{"formula": "clean ruthenium (0001) surface", "case": "tricarbonyl(trimethylenemethane)ruthenium adsorbed on a full inhibitor layer of CF3C2H4SH (bound by CF3C2H4SH → C3H4SF3* + ½ H2; 5.7 per nm²), A = 1.57 nm² per cell", "xc": "r2SCAN+rVV10", "d_min(C_molecule–F_inhibitor) [Å]": 3.06, "elevation of the precursor's Ru above the highest non-hydrogen atom of the undisturbed layer [Å]": 4.1, "Bader charge of the adsorbate [e]": 0.03}